Simulation summary

compound	system	theory	remark	free-surface segregation energy from a substitutional site in bulk Cu (negative if bound) (solute at its most stable site on either fracture surface) [eV]
In at the Σ3 (112)[1-10] symmetric tilt grain boundary in fcc Cu	one solute atom per 0.63 nm²	r2SCAN	not checked against measurements	-1.29